DFT results

- stannite-type Cu<sub>2</sub>CdSiTe<sub>4</sub>: DFT-PBEsol calculated electronic band gap 0.39 eV